Simulation summary

Ba-In-Al compound Ba5InAl5 in P-6m2, No. 187, substitutional Ga impurity at the Al site (Ga_Al) (4-fold site), 1 in 15 by HSE06 hybrid DFT (remark: doubtful: the cells may differ in a second way, such as a distortion that only some of them made, so their differences needn't come from the stated change) -> average DOS within approximately ±0.4 eV of the Fermi level 0.507 states/eV per atom
HgZn2Se3 in Cc, S substituting for Se (site 2 of 3), 1 in 18 by DSH -> calculated max. energy gap near EF 1.839 eV, calculated energy gap between occupied and unoccupied states 1.839 eV
FePd4Ni3 in C2/m, neutral Fe-on-Ni antisite (next to 4 Ni and 8 Pd), 32-atom cell by DFT (PBEsol) -> average DOS within approximately ±0.4 eV of the Fermi level 1.202 states/eV per atom, spin polarisation of the electronic states near the Fermi level -46.25 %, total spin magnetic moment of the cell 27.27 Bohr magnetons, maximum atom-resolved spin moment 3.133 Bohr magnetons
silver mercury bromide (Ag2HgBr4) in I-42m, No. 121, (101) slab, 5.4 Å film by HISS -> calculated minimum direct energy gap 3.859 eV